First-principles data

Within HSE06+D3, Te2ICl in C2/m is found to have a net moment of 0.00 μB per atom.